Computed values

According to r²SCAN, CuO6Ti2Y (No. 31) (remark: doubtful) has an electron effective mass m* of 3.89 m0.
At the LDA level, Co3NiRuSi10 (No. 8) shows a density of states within about 0.4 eV of the Fermi energy of 0.355 states/eV per atom.